DFT results

Q: What does r²SCAN+U give for CuZnO2 (Pnnm)?
A: The heat of formation is -1.18 eV per atom.

Q: What does PBEsol+DMFT at 600 K with a fixed double counting, paramagnetic give for Fe4Ge3Si (R3, no. 146) (double counting: fixed, bands: pbesol, kelvin: 600)?
A: The paramagnetic DMFT band gap is 0.0 eV, the max. long-lived local moment mz (DMFT, PM phase) is 0.67 Bohr magnetons and the largest DMFT instantaneous on-site magnetic moment (z component) is 1.80 Bohr magnetons.

Q: What does r²SCAN+DMFT at 600 K with a fixed double counting, paramagnetic give for τ-Co20Al3B6 (double counting: fixed, bands: r2scan, kelvin: 600)?
A: The paramagnetic DMFT band gap is 0.0 eV, the max. long-lived local moment mz (DMFT, PM phase) is 0.44 Bohr magnetons and the largest DMFT instantaneous on-site magnetic moment (z component) is 1.46 Bohr magnetons.

Q: What does r²SCAN give for Li2BaMn4N4 (I4/mmm, no. 139)?
A: The heat of formation is -0.60 eV per atom.

Q: What does PBEsol+DMFT at 600 K with U = 6.2 eV, J = 0.6 eV and a fixed double counting, paramagnetic give for YSc3Fe6Si2 (P3m1, no. 156) (u: 6.2, j: 0.6, double counting: fixed, bands: pbesol, kelvin: 600)?
A: The paramagnetic DMFT band gap is 0.0 eV, the DMFT mass enhancement is 2.07, the Sommerfeld parameter γ per f.u. in dynamical mean-field theory (DMFT) is 188.5 mJ/(mol K²), the max. long-lived local moment mz (DMFT, PM phase) is 0.88 Bohr magnetons and the largest DMFT instantaneous on-site magnetic moment (z component) is 1.89 Bohr magnetons.

Q: What does r²SCAN+rVV10 give for TiTa3N6 (P21/c, no. 14)?
A: The net spin moment is 0.00 Bohr magnetons per atom.

Q: What does r²SCAN+U give for VSbO3 (Pnma, no. 62)?
A: The cell volume per atom is 11.8 A^3/atom.

Task: estimate the r²SCAN+rVV10 result for CrP2N5 (P-1, no. 2).
Answer: ferromagnetic stabilization energy relative to the lowest competing magnetic order -43 meV per magnetic atom

Q: What does HSE06 give for Mg2AsN3 (Cmc21, no. 36)?
A: The cell volume per atom is 11.9 A^3/atom.

Q: What does r²SCAN+rVV10 give for Lu2HgSiO6 (P21/c)?
A: The heat of formation is -2.85 eV per atom.

Q: What does r²SCAN give for Zn3InAlN4 (I-4m2)?
A: The heat of formation is -0.22 eV per atom.

Q: What does UppASD on a fit to orders in HSE06 give for AgFeF5 (C2/c, no. 15)?
A: The Néel temperature used in the spin-dynamics simulation is 601 K, the maximum spin-wave frequency at 300 K is 42.9 THz and the highest-energy magnon linewidth at 300 K is 3.3 THz.

Q: What does the learned potential PET-MAD, at its own relaxed structure and not DFT's give for Ta6Sn5 (Immm, no. 71)?
A: The MLIP-relaxed volume is 19.81 A^3/atom, the MLFF-predicted E_form after MLFF relaxation is -0.032 eV per atom and the machine-learned force field energy above the hull of competing phases at MLFF-optimised geometries is 26 meV per atom.

Q: What does r²SCAN+rVV10 give for Mg5N2Te2 (Imma, no. 74)?
A: The density is 4.10 g/cm³ and the cohesive energy is 3.50 eV per atom.

Q: What does r²SCAN+rVV10 give for LaCr3As3 (R3m, no. 160)?
A: The heat of formation is -0.62 eV per atom.

Q: What does r²SCAN+D4 give for the (013) face of cyclododecasulfur (sulfur)?
A: The surface formation energy is 0.13 J/m².

Task: estimate the r²SCAN result for ZrTi2Nb (Fm-3m, no. 225).
Answer: net spin moment 0.00 Bohr magnetons per atom

Task: estimate the PBEsol result for Hf5Nb3 (Pmma, no. 51).
Answer: net spin moment 0.00 Bohr magnetons per atom

Q: What does r²SCAN+rVV10 give for Cr2InAs3 (Pmm2, no. 25)?
A: The largest atomic magnetic moment is 3.31 Bohr magnetons, the saturation magnetic polarisation Js is 0.00 T, the Fermi-level spin polarization magnitude is 0.00 % and the ferromagnetic stabilization energy relative to the lowest competing magnetic order is -76 meV per magnetic atom.

Task: estimate the r²SCAN+rVV10 result for Rh2GeS5 (C2/c, no. 15).
Answer: heat of formation -0.50 eV per atom

Q: What does r²SCAN+rVV10 give for Cu2CrV3S8 (02-21) (R-3m, no. 166)?
A: The surface formation energy is 0.88 J/m².

Q: What does r²SCAN+rVV10 give for the (210) face of CdTe (cadmium telluride) (Pbca, no. 61)?
A: The surface formation energy is 0.33 J/m².

Task: estimate the r²SCAN result for Ag2ZnRuO4 (C2/c, no. 15).
Answer: density 7.28 g/cm³, signed distance to the hull of all other phases (positive above) 9 meV per atom and cohesive energy 4.02 eV per atom

Q: What does r²SCAN give for GaRuO3 (P-3m1, no. 164)?
A: The density is 6.85 g/cm³, the signed distance to the hull of all other phases (positive above) is 352 meV per atom, the cohesive energy is 4.76 eV per atom and the DOS at EF is 0.19 per eV per atom.